1. monoclinic La₂(SeO₃)₂(SeO₄) (space group C2/c): hybrid DFT (HSE06) calculated energy band gap 5.24 eV
2. monoclinic TbB₃O₆ (terbium metaborate) (space group C2): hybrid DFT (HSE06) (remark: 4f levels left out) calculated energy band gap 6.73 eV